DFT results

hybrid DFT (HSE06) run on ordered Cs0.5K0.5CdP(11-20) slab in No. 164, 8.8 Å film finished: VBM depth below vacuum = 3.88 eV